Simulation summary

| formula | space group | case | functional | remark | result | experiment |
|---|---|---|---|---|---|---|
| Ba2Ag2Sn | - | (010)-cut slab, thickness ≈ 13 Å, indices referred to the ordered cell, Zn substituted for the outermost Ag | GGA-PBEsol | - | work function 2.66 eV | - |
| SrScCuTe3 | #63 | - | SevenNet-l3i5 (machine-learned potential) | - | G_VRH 11.94 GPa; Young's modulus E in the Hill approximation 32.35 GPa; Poisson's ratio (Hill) 0.355; polycrystalline longitudinal elastic wave velocity vl 3.062 km s⁻¹; transverse acoustic velocity vT in polycrystalline form 1.454 km s⁻¹; ΘD (elastic) 159.7 K | - |
| IrSbAs | P21/c | (001) surface, 14.7 Å film | HSE | - | calculated Eg 0.00 eV | bulk IrSbAs (phase not stated): band gap = 0.4 eV (ceramic, thermal gap, approximate, from data up to 800 K, resistivity vs temperature) |
| SnTe | #164 | neutral Sn monovacancy (V_Sn), 36-atom simulation cell, Te-rich chemical potentials | r²SCAN | - | formation energy E_f -0.80 eV | - |
| Cd3Hg2SeTe4 | Imm2 | (100) surface, 6.8 Å film | HSE | - | IP 5.55 eV | - |
| Ru4SbAs3S4 | #1 | - | AK13 | - | mh* (harmonic average over directions) 1.214 m_0 | - |
| Th2NAsO | P3m1 | neutral N vacancy, 30-atom cell | HSE | doubtful | calculated largest energy gap near the Fermi level 0.467 eV | - |
| NaAlPo2(101) | #140 | slab thickness = 5.3 Å | GGA-PBEsol | - | electron affinity χ 3.01 eV | - |
| In2HfSiO7 | #8 | - | DFT-LDA | - | effective mass of electrons 0.41 m_0 | - |
| YZrN2 | R-3m | - | HSE | - | DOS near EF (about ±0.2 eV) 0.203 states/eV per atom; average band velocity magnitude at EF 9.462 10⁵ m/s | - |
| TiMnO4 | #13 | - | HISS | not the ground state; doubtful | mh* (harmonic average over directions) 0.934 m_0 | - |
| Li2AgMnCl6 | #1 | - | GGA-PBEsol | - | formation energy from the elements -1.23 eV per atom | - |
| Sc2MoSi2 | P4/mbm | (100) surface, 13.3 Å film | r²SCAN | - | mean nearest-neighbour (NN) spacing 2.557 Å; vertical distance between the film's topmost and bottommost nuclei 12.12 Å; shortest interatomic distance d_min 2.414 Å | - |
| Ir2CoAl4 | #166 | - | BEEF-vdW | - | formation energy from the elements -0.74 eV per atom | - |
| fergusonite LuTaO4 | #15 | substitutional Co on the Ta site (Co_Ta), 1 of 4 replaced | AM05 | - | calculated energy gap between occupied and unoccupied states 0.000 eV | - |
| IrNi5 | #38 | - | PET-OMat-S (machine-learned potential) | - | formation energy from the elements 0.05 eV per atom | - |
| Pt3GeBi5(10-10) | #157 | slab thickness = 17.1 Å | r²SCAN | - | work function 4.18 eV | - |
| TaMo3Se6Te2 | #156 | substitutional Sb on the Mo site (Sb_Mo) (site 2 of 3), 1 of 9 replaced | SevenNet-l3i5 (machine-learned potential) | doubtful: it includes the strain energy of another functional's geometry | energy of substitution 2.94 eV | - |
| Hf2Ta5C7 | #166 | substitutional W on the Ta site (W_Ta) (site 1 of 3), doped with 5% tungsten | SCAN+rVV10 | - | DOS near EF (about ±0.4 eV) 0.268 states/eV per atom | - |
| double perovskite Sr2AlTaO6 | #225 | - | N12-SX | - | calculated largest energy gap near the Fermi level 5.366 eV; calculated energy gap between occupied and unoccupied states 5.366 eV | - |
| RbCrCl3 | #2 | - | HSE | not the ground state | calculated largest energy gap near the Fermi level 3.266 eV; calculated energy gap between occupied and unoccupied states 3.266 eV; largest single-site spin moment (m_max) 3.606 μB | - |
| LaLuB4C4 | #83 | - | GGA-PBEsol | - | DOS near EF (about ±0.4 eV) 0.180 states/eV per atom; ΔE_mix vs. P4/mbm LuB2C2 and P4/mbm LaB2C2 31.08 meV atom⁻¹ | - |
| MgBi2F12 | P-1 | sheet, 1 layer | rVV10 | - | calculated Eg 2.38 eV | - |
| Hf5MoSi4 | #83 | - | r²SCAN | - | atomic volume 17.2 Å³/atom | - |